| formula | case | method | remark | result |
|---|---|---|---|---|
| Si(100)-(2×1), with one Cl on each dimer atom | surface Cl atom (bonded to C of the adsorbate; 0.7 Å below the adsorbate-free surface's top heavy atom) beside reacted 3-hexyne (turned into C6H10Cl (with Cl from the slab, on Si)), coverage 0.85 per nm² | PBEsol ΔSCF on r2SCAN+rVV10 geometries | other products may be lower | Cl 2p3/2 XPS peak position on a binding-energy scale zeroed at the adsorbate-free surface's vacuum level and calibrated with one measured line 205.01 eV |
| amorphous In-Ga-Zn-O (In:Ga:Zn = 2:2:1) | In atom (bonded to 4 O at 2.06 to 2.16 Å), pristine structure from quench run 2 | HSE06 on r2SCAN geometries | such values missed their lab check, which had only other elements; a learned potential made the glass | ¹¹⁵In nuclear quadrupole coupling constant (C_Q) -311 MHz |
| bare CoSi₂(111) slab whose topmost trilayer is Si–Co–Si | Si atom (in C3H9Si; bonded to 3 C, and to Co of the surface) of reacted SiHMe3 (split into C3H9Si (on Co) and H (on Co and Si)), surface coverage 0.91 nm⁻² | r2SCAN ΔSCF on r2SCAN+rVV10 geometries | not checked against measurements; other products may be lower | core-level Si 2p3/2 binding-energy shift (relative to Si bonded to H and 3 C in gaseous SiHMe3, after adding the adsorbate-free surface's work function) -1.50 eV; initial-state part of the Si 2p3/2 shift (relative to Si bonded to H and 3 C in gaseous SiHMe3, after adding the adsorbate-free surface's work function) 1.20 eV; final-state (screening) part of the Si 2p3/2 shift (relative to Si bonded to H and 3 C in gaseous SiHMe3, after adding the adsorbate-free surface's work function) -2.70 eV |
| polar orthorhombic (Pca21) Hf0.5Zr0.5O2 with Ca on 6.25% of the cation sites and compensating vacancies on 3.12% of the O sites | (111) film at -2% biaxial strain, one quasi-random Hf15Zr15Ca2O62 cell | DFT-PBEsol | not checked against measurements | lattice parameter a 5.203 Å; unit-cell dimension along the b axis 5.008 Å; lattice constant c 5.073 Å |
| Hf₀.₅Zr₀.₅O₂ in the polar orthorhombic Pca2_1 phase | (111) film, -2% epitaxial strain, one Hf₁₆Zr₁₆O₆₄ SQS supercell | r2SCAN+rVV10 | not checked against measurements | one third of the trace of the static dielectric tensor at fixed strain 21.7; out-of-plane static dielectric constant at fixed strain 23.0; mean high-frequency relative permittivity 4.91; long-axis (a) static dielectric constant, strain-clamped 19.0; clamped static relative permittivity along b 23.1; static dielectric constant parallel to the polarization axis c at constant strain 23.1 |
| gaseous Rh(NH2) | name: amidorhodium | binary-encounter-Bethe (BEB) theory on Hartree-Fock orbitals with an ωB97M-V threshold | not checked against measurements; Hartree-Fock's electronic state may differ from DFT's | maximum total electron-impact ionization cross section 9.26 Å²; incident electron energy at maximum ionization cross section 74 eV |
| amorphous Ta2O5 with 4.7 OH per nm² | reaction Ru(dmbd)(CO)3 → Ru(dmbd)(CO)2* + CO (Ru(dmbd)(CO)3 = tricarbonyl(2,3-dimethylbutadiene)ruthenium), 1.27 nm² cell, gas at 10 Pa | transition-state theory on rev-vdW-DF2//r2SCAN+rVV10 | not checked against measurements; one patch of a glass that a learned potential made; other bonds change too; the slab has a lower form | Arrhenius activation energy for product desorption into the gas phase at 250 °C 0.13 eV; 250 °C desorption rate constant of the gaseous product, as log10(k/s⁻¹) 12.9 |
| bare W(110) | reaction [CH2O]* + Hf(NMe2)4 → NMe2* + [CH2O]Hf(NMe2)3* (Hf(NMe2)4 = tetrakis(dimethylamido)hafnium) at a full inhibitor layer of trimethoxy(propyl)silane (bound by Si(nPr)(OMe)3 → SiC5H13O2* + CH2O* + ½ H2; 2.0 per nm²), 1.48 nm² cell, gas at 10 Pa | transition-state theory on optB88-vdW//r2SCAN+rVV10 | not checked against measurements; an unconfirmed saddle; the product can fall back, so it assumes a further step that takes 1 s; with estimated vibrations | common logarithm of the net per-site reaction rate in s⁻¹ at 150 °C, competition from other reactions ignored -27.1; common logarithm of the net per-site reaction rate in s⁻¹ at 250 °C, competition from other reactions ignored -25.7; common logarithm of the net per-site reaction rate in s⁻¹ at 350 °C, competition from other reactions ignored -24.7 |
| gas-phase reaction Zn(CH2Ph)Cl → ZnCl + CH2Ph | - | a collision-limit estimate on CCSD(T)//PBE0-D3(BJ) | not checked against measurements | log10 of an upper bound on the high-pressure rate constant in s⁻¹ at 200 °C -12.0; log10 of an upper bound on the high-pressure rate constant in s⁻¹ at 300 °C -6.7; log10 of an upper bound on the high-pressure rate constant in s⁻¹ at 400 °C -2.9 |
| oxygen vacancy in amorphous indium–zinc oxide (In:Zn atomic ratio 1:3) | average over sites | DFT-r2SCAN | a learned potential made the glass; probably too shallow; leaves out levels buried in the valence band, so may be too shallow; some of its traps are shallow in r2SCAN, and may ionise in a larger cell | filled Kohn-Sham defect level relative to the conduction band minimum, charge 0 -0.30 eV |
| amorphous SiO₂ surface with OH at an areal density of 4.1 nm⁻² | O atom (in Cl2HOSi; bonded to H and Si; donating an H bond to O) of the adsorbed product of the step O-SiCl3* + H2O → O-SiCl2(OH)* + HCl (earlier: SiCl4 binds at O-H and loses Cl as HCl), surface coverage 0.69 nm⁻² | PBEsol ΔSCF on r2SCAN+rVV10 geometries | its lab check passed, but had no case like this; one small patch, and a learned potential made the glass; the surface is metastable, as it has a lower form; the product may have lower forms | O 1s XPS peak position on a binding-energy scale zeroed at the adsorbate-free surface's vacuum level and calibrated with one measured line 538.25 eV; O 1s binding energy shift relative to the substrate peak 0.09 eV |
| phenol adsorbed on bare Cu(111) | coverage 1.14 per nm², intact | r2SCAN+rVV10 | - | energy cost of deforming the surface to its adsorbed geometry 0.04 eV; deformation energy of the adsorbate 0.05 eV; E_int between the deformed adsorbate and surface -1.05 eV; nonlocal dispersion contribution to the adsorption energy -0.58 eV |
| gaseous CH2C(NH2)NH2 | - | PBE0-D3(BJ) | - | magnitude of the electric dipole moment, μ 0.98 D; ε_HOMO -5.74 eV; computed HOMO-LUMO gap (E_LUMO − E_HOMO) 5.46 eV; ZPE 228.4 kJ/mol; standard absolute entropy, 298 K 284 J/(mol K) |
| aluminium nitride | Cd substituting for Al (Cd_{Al}), charge -1, atom: Al with 4 N at 1.83 to 1.91 Å, 3.1 Å from the defect | r2SCAN ΔSCF | such values missed their lab check, which had only other elements | Al 2p core-level shift (CLS) referenced to the ideal bulk crystal -0.67 eV; Al 2p initial-state CLS vs. defect-free bulk -0.66 eV; final-state contribution to the Al 2p core-level shift relative to the perfect crystal -0.01 eV |
| amorphous In-Ga-Zn oxide (In:Ga:Zn = 4:2:3) | O atom (bonded to 1 In, 1 Ga and 2 Zn; 3.86 Å from the defect) at interstitial H (charge -1; as a hydroxyl; nearest metals Zn at 2.3 Å, Ga at 2.3 Å, Zn at 2.6 Å, Zn at 2.7 Å and In at 2.7 Å) | DFT-r2SCAN | such values missed their lab check; a learned potential made the glass; metals trap two of the electrons, and in HSE06 such forms are almost never as stable as charge +1 | electric quadrupole coupling constant C_Q of the O-17 nucleus 1.85 MHz; electric-field-gradient (EFG) asymmetry η 0.14 |
| gas-phase ion-pair formation e⁻ + RhCp(chd) → Rh(chd)⁺ + Cp⁻ + e⁻ | chd: 1,3-cyclohexadiene | r2SCAN-D4//ωB97X-D3(BJ) | not checked against measurements | thermodynamic energy threshold E_thr at 0 K 8.56 eV |